DFT results

Calculations on the reaction Si-CH3 + CH3OH → Si-OCH3 + CH4 of one molecule with one Si-CH3 bond in hydrogenated amorphous silicon carbide (a-SiC:H, 42 at.% H, Si<sub>40</sub>C<sub>44</sub>H<sub>60</sub> cell) (for cleavage of one typical Si–C bond of length 1.86 Å, Si center bound to 4 C, departing C bound to 3 H and 1 Si, angles at C of 107°, 113° and 114° to the bond) with transition-state theory on r2SCAN+rVV10 (remark: not checked against measurements; the glass is a bond-switching model; no tunnelling or back reaction) yield a log10 of the prefactor in s⁻¹ (including the zero-point term, 900 °C) of 12.9. With transition-state theory on r2SCAN+rVV10, we obtain for the reaction Si-O + H2S → Si-SH + H-O of one molecule with one Si-O bond in fluorinated silica glass (SiOF) at 7 at.% F (simulated as Si<sub>36</sub>F<sub>8</sub>O<sub>68</sub>) (at a typical Si–O–Si linkage of 142°, breaking bond 1.62 Å, target Si bonded to 4 O, leaving O to 2 Si) (remark: not checked against measurements; the glass is a bond-switching model; no tunnelling or back reaction) a log10 of the prefactor in s⁻¹ (including the zero-point term, 25 °C) of 12.1, a log10 of the rate constant in s⁻¹ (once the molecule is beside the bond, 400 °C) of -8.6, a log10 of the rate per bond in s⁻¹ (in equilibrium with the gas at 1 bar, 400 °C) of -11.7, a log10 of the prefactor in s⁻¹ (including the zero-point term, 400 °C) of 11.4, a log10 of the rate constant in s⁻¹ (once the molecule is beside the bond, 900 °C) of -0.2 and a log10 of the rate per bond in s⁻¹ (in equilibrium with the gas at 1 bar, 900 °C) of -4.5.